Crystal, System, Theory, Remark, C_Q (e²qQ/h) of ⁷¹Ga [MHz], EFG asymmetry parameter η
amorphous InGaZnO4 (cooled at 270 K/ps), "Ga atom (bonded to 4 O; 3.50 Å from the defect) at an O vacancy (charge +2; the missing O was bonded to 3 In; nearest metals In at 2.3 Å, In at 2.5 Å, In at 2.7 Å, In at 3.2 Å and Ga at 3.5 Å)", r2SCAN, such values missed their lab check; a learned potential made the glass, 19.7, 0.25